Computed values

| Crystal | System | Functional | Remark | Result |
|---|---|---|---|---|
| Si3N4(0001) (β phase) covered by NH2 at 6.0 per nm² and NH at 6.0 per nm² | etch step (*N)2SiF2 + HF(g) + H2O(g) → (*N)SiF3 + *NH + H2O(g) (HF breaking the Si-N back bond, with H2O as the proton's relay; once the site has reacted with 1 HF; the site also has a dative bond to *NH2), surface unit cell of 1.50 nm² | HSE06-D3(BJ)//r2SCAN+rVV10 | not checked against measurements; a better way to the gas may need less | energy change on desorption of the gaseous product 0.40 eV |
| (2×1) Si(100) with one fluorine atom chemisorbed on each atom of the surface dimers | etch step (*Si)2(*SiF)SiF → the surface without it + SiF2(g) (SiF2 leaving, with its neighbour's F; doped with P; P in place of a subsurface Si, two bonds from the site), 1.18 nm² supercell | RPBE//r2SCAN+rVV10 | r2SCAN+rVV10 missed its lab check on desorption; for the first to leave a perfect terrace; for very heavy doping, and the dopant's effect is uncertain by about 0.1 eV | E_des of the gaseous product -0.15 eV |
| SiO2(101) (α-cristobalite, 4.9 single silanols/nm²) | reaction O-GaMe2* + AcOH → O-GaMe(OAc)* + CH4 (co-reactant's ligand exchange; following O-H* + GaMe3 → O-GaMe2* + CH4; the grafted Ga is bonded to one O and one OH of the surface), 1.63 nm² surface cell | HSE06-D3(BJ)//r2SCAN+rVV10 with a ωB97M-V cluster correction | not checked against measurements; includes a rearrangement after desorption | energy required to desorb the gaseous product -0.19 eV |
| (10-10) face of AlN with one F adsorbed on each topmost Al site and one H on each topmost N site | etch step *Al + *NH2 + HBr(g) → *Al-Br + NH3(g) (HBr turning NH2 into NH3; once the site has reacted with 1 HBr), 0.93 nm² supercell | r2SCAN+rVV10 | not checked against measurements; includes a rearrangement after desorption; includes the relief of any strain from the step before; the reference surface relaxed to a lower form | E_des of the gaseous product -1.92 eV |